DFT results

A neutral Sn atom on Ga's site in GaN (0001) face covered with adsorbed hydrogen (75% H coverage of the top-layer atoms, lateral cell area 1.05 nm²) was studied in HSE06-D3(BJ)//r²SCAN+rVV10 (remark: r2SCAN+rVV10 missed its lab check; the polar slab has an unscreened field; the reference has a trapped carrier, so it depends on that one's depth), where its ΔE_seg, 5th atomic layer → covered outermost-layer site (< 0 if favourable) equals -1.21 eV, its segregation energy to a threefold site of the outermost atomic layer from the fifth (negative values favor segregation) equals -1.78 eV and its energy of segregation to atomic layer 3 from atomic layer 5 (negative values favor segregation) equals -0.46 eV.